free-standing (010) slab of polar orthorhombic (Pca21) ZrO2 with 6 cation layers, polar axis along c, 1 O per surface replaced by 2 F each, per 27 Å² cell | one-shot HSE06 on r2SCAN+rVV10 orbitals and geometries (remark: not checked against measurements; the k-mesh can miss a band edge) | electron affinity (from the bulk band edge, mean of both faces) 4.00 eV
unsupported 12-cation-layer HfO2 (010) slab cleaved from the monoclinic P21/c phase, no adsorbates | one-shot HSE06 on r2SCAN+rVV10 orbitals and geometries (remark: not checked against measurements; the k-mesh can miss a band edge) | electron affinity (from the bulk band edge, mean of both faces) 3.23 eV
a free-standing (100) film of 6 cation layers cut from monoclinic (P21/c) Hf0.5Zr0.5O2, Hf and Zr in alternate planes, with 4 H2O taken up on each face per 27 Å² cell | r2SCAN+rVV10 (remark: not checked against measurements; some molecules are loosely bound and turn easily; sensitive to the arrangement of H; the k-mesh can miss a band edge) | electron affinity (from the bulk band edge, face with the higher vacuum level) 3.50 eV | electron affinity (from the bulk band edge, face with the lower vacuum level) 3.41 eV